Computed values

Within PBEsol+D3(BJ), Au8Sn (space group I4/mmm) (remark: doubtful: it includes the strain energy of another functional's geometry) is found to have a formation energy of -0.01 eV per atom.
Within DFT (r2SCAN), Bi substituting for Ti in TiRh3 (space group Pm-3m) (25% Bi) is found to have a cell parameter a of 3.866 angstrom, an average distance from the dopant site to its 12 nearest neighbors of 2.794 angstrom and a volume change per atom of 3.650 %.
Within DSH, Sc2CrSbO8 (space group Cmmm) is found to have a theoretical gap between the highest occupied and lowest unoccupied levels of 0.915 eV and a maximum spin magnetic moment on a single atom of 2.017 μ_B.
The (100) surface of tetragonal Cd₄AsSe₂I (space group I4̄2m) (12.4 Å film) was studied in DFT-LDA, where its ionization potential equals 5.28 eV.
Within DFT (r2SCAN), a neutral Cl vacancy (site 2 of 2) in Mn2Cl2BrI (space group Cm) (24-atom cell) is found to have a M_tot per cell of 1 μ_B and a maximum spin magnetic moment on a single atom of 4.579 μ_B.
Within DFT (r2SCAN), neutral germanium on the hafnium site in monoclinic HfGeO₄ (space group C2/c) (24-atom cell) is found to have a mean radial displacement of the defect's first coordination shell (positive outward) of -0.035 angstrom and a displacement d_max of the most displaced host atom of 0.199 angstrom.
Within rev-vdW-DF2, a neutral N interstitial in VWRh6 (space group P-6m2) (24-atom cell) is found to have an average DOS within approximately ±0.4 eV of the Fermi level of 0.743 states/eV per atom.
The (110) surface of monoclinic SrV₃O₈ (space group C2/m) (4.7 Å film) was studied in hybrid DFT (HSE06), where its maximum spin magnetic moment on a single atom equals 0.847 μ_B.
The (110) surface of tetragonal Fe₂PtPdNi₂ (space group P4/mmm) (7.4 Å film) was studied in WC, where its average DOS within approximately ±0.2 eV of the Fermi level equals 1.125 states/eV per atom, its spin polarisation in the vicinity of the Fermi level equals -60.78 % and its maximum spin magnetic moment on a single atom equals 3.146 μ_B.
Within hybrid DFT (HSE06), orthorhombic Sc₄As₃Te (space group Cmmm) is found to have an average DOS within approximately ±0.4 eV of the Fermi level of 0.233 states/eV per atom.
Within HISS, Ga2S2Te (space group I41md) is found to have a theoretical width of the largest electronic gap close to EF of 3.377 eV and a theoretical gap between the highest occupied and lowest unoccupied levels of 3.377 eV.
The (100) surface of orthorhombic GaAlAsSb (space group Pmm2) (6.3 Å film) was studied in HISS, where its theoretical band gap equals 0.60 eV.
Within HSEsol, a neutral oxygen vacancy (next to 1 Rh and 2 Ta) in monoclinic RhTaO₄ (space group P2/c) (48-atom cell) is found to have a theoretical width of the largest electronic gap close to EF of 1.378 eV and a theoretical gap between the highest occupied and lowest unoccupied levels of 1.378 eV.
Within PET-OMat-S (machine-learned potential), Ga6PNAs3Sb (space group Pm) is found to have a formation energy of -0.21 eV per atom.
Within hybrid DFT (HSE06), a neutral barium vacancy in tetragonal BaAuZn₂Ge (space group I4mm) (25-atom cell) is found to have an average DOS within approximately ±0.4 eV of the Fermi level of 0.325 states/eV per atom.
monoclinic TaPtSi (space group P2₁/m) was studied in r2SCAN+SOC, where its theoretical band gap equals 0.00 eV.
Within PET-OMat-S (machine-learned potential), hexagonal Ta₂IrAl₃ (space group P6₃/mmc) is found to have a minimum optical phonon frequency ω_min at the Γ point (imaginary modes negative) of 65.56 cm-1.
Substitutional iridium on the copper site in hexagonal delafossite YCuO₂ (12.5% Ir) was studied in DFT (PBEsol) (remark: doubtful: differences from other cells or methods may come from unequal k-meshes, smearings or other settings), where its maximum spin magnetic moment on a single atom equals 1.052 μ_B.
Within SevenNet-0 (machine-learned potential), trigonal NaAg₂TlSe₂ (space group P3̄m1) is found to have a minimum optical phonon frequency ω_min at the Γ point (imaginary modes negative) of 22.51 cm-1.
Within PET-MAD-S 1.6 (machine-learned potential), substitutional boron on the sulfur site in NaCl-type ScS (1 in 16) is found to have a substitutional energy of 2.50 eV.
Within MACE-MPA-0 (machine-learned potential), trigonal CsAgSnCl₆ (space group P312) is found to have a formation energy of -1.24 eV per atom.
Substitutional selenium on the phosphorus site (next to 1 B) in trigonal Al₂BP₂As (space group P3m1) (1 in 18) was studied in DFT-LDA, where its theoretical width of the largest electronic gap close to EF equals 0.975 eV and its theoretical gap between the highest occupied and lowest unoccupied levels equals 0.000 eV.
Zn substituting for Pt (next to 2 In and 10 Pt) in Pt5In (space group P-62m) (1 in 30) was studied in hybrid DFT (HSE06) (remark: doubtful: it includes the strain energy of another functional's geometry), where its substitutional energy equals -1.21 eV.
Within hybrid DFT (HSE06), a (110)-oriented film of Mn₂Fe₃Co₂ (about 11 Å thick (on the ordered crystal's own axes)) is found to have a net spin moment of 2.61 μB per atom.
A neutral scandium vacancy (next to 3 Se and 3 Te) in triclinic ScSbSe₂Te (space group P1) (40-atom cell, from the pure elements) was studied in rVV10, where its defect formation energy equals 4.68 eV.
Neutral vanadium on the germanium site (site 1 of 2) in orthorhombic V₁₂RuGe₃ (space group Pmmm) (32-atom cell) was studied in v2-sregTM, where its average DOS within approximately ±0.4 eV of the Fermi level equals 0.950 states/eV per atom.
Substitutional molybdenum on the titanium site in α-TiAu (1 in 16) was studied in DFT (r2SCAN), where its cell parameter a equals 3.325 angstrom, its lattice constant c equals 6.075 angstrom, its average distance from the dopant site to its 14 nearest neighbors equals 2.984 angstrom and its volume change per atom equals -0.237 %.
Ir substituting for Ni (site 2 of 7) in PdNi7Ge4 (space group Pm) (1 in 14) was studied in DFT (r2SCAN), where its average DOS within approximately ±0.4 eV of the Fermi level equals 0.424 states/eV per atom.
Within DFT (r2SCAN), a neutral interstitial lithium atom in trigonal K₂MgCoH₆ (space group P3̄) (30-atom cell) is found to have a displacement d_max of the most displaced host atom of 0.737 angstrom.
Substitutional fluorine on the oxygen site (site 3 of 8) in monoclinic Mg₇ZnO₈ (space group Cm) (1 in 32) was studied in DFT (PBEsol), where its substitutional energy equals 0.73 eV.
Within DFT (r2SCAN), the (100) surface of tetragonal Sc₄AsTe₃ (space group I4/mmm) (14.2 Å film) is found to have an E_vac − EF of 3.23 eV.
The (100) surface of orthorhombic TiV₅ (space group Cmmm) (4.3 Å film) was studied in hybrid DFT (HSE06), where its average DOS within approximately ±0.2 eV of the Fermi level equals 0.731 states/eV per atom.